- AlBaGe [I41md]: GGA-PBEsol mass per unit volume 4.847 g/cc, average nearest-neighbor distance 2.832 Å, lattice parameter a 4.614 Å, lattice constant c 15.25 Å, average of the 12 shortest interatomic distances from the Ba site 3.479 Å
- RhAgCu2 [P4/mmm]: GGA-PBEsol mass per unit volume 10.65 g/cc, average nearest-neighbor distance 2.578 Å, lattice parameter a 4.284 Å, lattice constant c 2.871 Å, average of the 12 shortest interatomic distances from the Rh site 2.702 Å
- B1 zirconium(III) nitride: GGA-PBEsol mass per unit volume 7.409 g/cc, average nearest-neighbor distance 2.276 Å, lattice parameter a 4.552 Å, average of the 6 shortest interatomic distances from the Zr site 2.276 Å [experiment: density = 7.32 g/cm³ (fcc), a = 4.61 Å (rock salt)]
- CuPt [P63/mmc]: r²SCAN mass per unit volume 14.24 g/cc, average nearest-neighbor distance 2.439 Å, lattice parameter a 3.836 Å, lattice constant c 4.733 Å, average of the 6 shortest interatomic distances from the Pt site 2.511 Å [experiment: CuPt (hongshiite, R-3m): density = 15.75 g/cm³]